Computed values

According to optB86b-vdW, NaAlSe2 (space group I-42d) ([110] axis strained uniaxially by +1.6%) has a calculated E_gap of 2.65 eV. At the rev-vdW-DF2 level, WMoRe2Te8 (space group Imm2) shows a calculated E_gap of 0.00 eV. According to DD-RSH-CAM, Xe (space group Im-3m) has a calculated E_gap of 10.32 eV. Experimentally, Xe (solid) has a band gap of 9.28 eV (Wannier exciton series limit, exciton absorption spectra). According to sX-LDA, Cd3Be5S4Se4 (space group P3m1) (at 12 GPa) has a calculated E_gap of 1.05 eV. At the HSE06 level, Zn2Ge2AsP2Sb (space group P1) shows a calculated E_gap of 1.25 eV. At the HSE06 level, Sr2ZrPbO6 (space group Pmma) shows a calculated E_gap of 3.34 eV. At the PBEsol level, Sn3SiC (space group Ima2) (at 1 GPa) shows a calculated E_gap of 0.00 eV. At the HISS level, TiTa2NbS8 (space group P2/m) (+3.6% shear strain between [100] and [001]) shows a calculated E_gap of 0.00 eV. At the revPBE0 level, C7H10O5 (space group P1) (at 3 GPa) shows a calculated E_gap of 7.25 eV. At the LAK level, ZrSn2S4Se2 (space group Cm) (ε = +2.4% along [010], all other strain components zero) shows a calculated E_gap of 1.25 eV. At the r²SCAN level, Ni4Cu5Sn3 (space group P3m1) (biaxially strained by +0.5% in the (11-20) plane) shows a calculated E_gap of 0.00 eV. At the TM level, Lu3NiGa2Al3 (space group P-62m) (using the Sc3NiGa2Al3 cell parameters) shows a calculated E_gap of 0.00 eV. According to r²SCAN, V2FeNi3 (space group P4/mmm) (using the Mn2FeNi3 cell parameters) has a calculated E_gap of 0.00 eV. At the GLLB-SC level, C7H9NO2S (space group P1) (biaxially strained by +1.5% in the (100) plane) shows a calculated E_gap of 6.08 eV. According to PBEsol+DMFT, TiTaNb (space group P3m1) has a calculated E_gap of 0.00 eV. According to PBEsol, Ba2LiAg3Al4 (space group P-4m2) (using the Ba2LiAg3Sn4 cell parameters) has a calculated E_gap of 0.00 eV. According to PBEsol+D3(BJ), Li12As2BiP (space group Imm2) (-3.6% uniaxial strain along [010], other dimensions held) has a calculated E_gap of 0.32 eV. At the B3LYP level, ScInN2 (space group Cm) shows a calculated E_gap of 2.46 eV. According to r²SCAN, Mn3Co4Al (space group Cmmm) (Cmmm configuration, 42% heteroatomic pairs) has a calculated E_gap of 0.00 eV. According to DD-RSH-CAM, Cu2ZnCdGa2S6 (space group P1) (biaxially strained by +1.2% in the (001) plane) has a calculated E_gap of 2.19 eV. According to HSE06, Pb2LaTaO6 (space group R-3) has a calculated E_gap of 3.96 eV. According to AM05, Ni2AgAl3 (space group P3m1) has a calculated E_gap of 0.00 eV. According to r²SCAN, V2TiZr2N5 (space group R3m) ([0001] axis strained uniaxially by +1.5%) has a calculated E_gap of 0.00 eV. At the optB88-vdW level, La6As2SbBi3 (space group C2/m) (+2% biaxial strain in the (010) plane, other dimensions held) shows a calculated E_gap of 0.00 eV. At the MS1 level, CoAg7 (space group Fm-3m) (remark: not the ground state) shows a calculated E_gap of 0.00 eV. According to PBEsol, SnGeSe2 (space group C2/m) has a calculated E_gap of 0.00 eV. At the HSE06 level, MgVSbO6 (space group Cm) shows a calculated E_gap of 3.53 eV. At the PBEsol+DMFT level, Pd2NiSi4 (space group C2/m) ([100] axis strained uniaxially by -0.8%) shows a calculated E_gap of 0.00 eV. At the DD-r2SCANH level, InAl3STe5 (space group Cm) shows a calculated E_gap of 1.75 eV. At the HSE03 level, Rh5Pt (space group P4/mmm) shows a calculated E_gap of 0.00 eV. According to PBEsol, Ti2NbRuN4 (space group P-6m2) has a calculated E_gap of 0.00 eV. According to HSE12s, Hf2TiN (space group Cmmm) (on the lattice of Hf2ZrN) has a calculated E_gap of 0.00 eV.